DFT results

- intermetallic Ti2ZnSn (#123), Al-on-Sn substitution (AlSn), 1 of 8 replaced: LDA (remark: doubtful: it includes the strain energy of another functional's geometry) ΔE_sub -0.12 eV
- hexagonal K3Bi (P63/mmc), (0001) surface, 5.4 Å film: PBEsol theoretical min. direct gap 0.415 eV
- Sr5Pb3O8 (Imm2): rev-vdW-DF2 mean atomic volume 17.5 Å³ per atom
- iridium aluminum oxide (IrAl2O6) (#136), Hg-on-Al substitution (HgAl), 1 of 8 replaced: r2SCAN+SOC density of states within about 0.4 eV of the Fermi energy 0.360 states/eV per atom
- La3NPSb (P21/m), (010) surface, 12.9 Å film: PBEsol theoretical E_g 0.38 eV
- intermetallic Ti4Nb4Rh (#139): PET-MAD-S 1.6 (machine-learned potential) wavenumber of the lowest-lying optical phonon at the Brillouin zone centre (negative if imaginary) 53.15 cm^-1
- Ba1 Ge2 Pd1 Si1 (#107): PBEsol bulk elastic modulus 84 GPa
- intermetallic NbW3Mo (#42): OFR2 density of states within about 0.2 eV of the Fermi energy 0.443 states/eV per atom
- BaPdSi3 (I4mm), (100) surface, 4.4 Å film: HISS work function 3.46 eV
- Al5PAsSb3 (R3m): MACE-MPA-0 (machine-learned potential) Hill-averaged shear modulus G_H 27.34 GPa, E_VRH 71.45 GPa, elastic stiffness constant C11 101.6 GPa, elastic stiffness constant C12 41.74 GPa, elastic stiffness constant C13 38.41 GPa, elastic stiffness constant C33 113.9 GPa
- ordered GaAs0.5Sb0.5 (#1): HSE06 theoretical widest gap in the density of states around E_F 0.777 eV, theoretical HOMO-LUMO gap 0.777 eV [experiment: GaAs0.5Sb0.5 (alloy, F-43m): band gap 0.81 eV]
- cesium cerium copper sulfide (CsCeCuS3) (#63), Th-on-Ce substitution (ThCe), 1 of 6 replaced: PBEsol ΔE_sub -0.47 eV
- Sr6ZnBi2 (P-62m): MACE-MPA-0 (machine-learned potential) elastic stiffness constant C44 16.69 GPa, Poisson's ratio (Hill) 0.222, longitudinal wave speed c_L in a polycrystal 2.915 km/s, polycrystalline transverse sound velocity 1.742 km/s, elastic Debye temperature θ_D 169.9 K
- L21 TiCu2Al, (110) slab, 6.3 Å thick film: PBEsol work function 4.58 eV
- lutetium tantalate (LuTaO4) (#14), neutral Ta interstitial (Ta_i), 48-atom simulation cell, with respect to the elemental phases: r2SCAN energy of formation 5.25 eV
- intermetallic RhCu (#141): PBEsol density of states within about 0.4 eV of the Fermi energy 1.188 states/eV per atom
- Nb8Ru (I4/mmm), (101) surface, 6.1 Å film: WC work function 3.20 eV
- intermetallic HfPd3 (#166), (0001) slab, 11.5 Å thick film: TM work function 4.96 eV
- magnesium cadmium zinc sulfide (Mg2CdZn3S6) (#8), neutral S monovacancy (VS) (next to 4 Zn), 24-atom simulation cell, with respect to the elemental phases: PET-OMat-S+D3(BJ) (machine-learned potential) energy of formation 4.04 eV
- Bi1 F1 S1 (#186), neutral S interstitial (S_i), calculated in a cell of 24 atoms: DD-RSH-CAM (remark: doubtful: the cells may differ in a second way, such as a distortion that only some of them made, so their differences needn't come from the stated change) theoretical widest gap in the density of states around E_F 2.348 eV, theoretical HOMO-LUMO gap 2.348 eV
- La2SbTe3 (P4/nmm), P substituting for Te (site 1 of 3), 16.7% P: r2SCAN (remark: doubtful: the cell's symmetry or starting geometry may have kept it from a lower structure) average of the 8 shortest interatomic distances from the doping site 3.208 angstrom
- ScNbSi (I4/mmm), neutral Si vacancy, 30-atom cell: PBEsol density of states within about 0.4 eV of the Fermi energy 0.877 states/eV per atom
- intermetallic Y2CoIn8 (#65), Lu-on-Y substitution (LuY), 1 of 6 replaced: r2SCAN density of states within about 0.4 eV of the Fermi energy 0.388 states/eV per atom
- cadmium oxide (CdO) (#87), (100) slab, 9.0 Å thick film: PBEsol EA 4.87 eV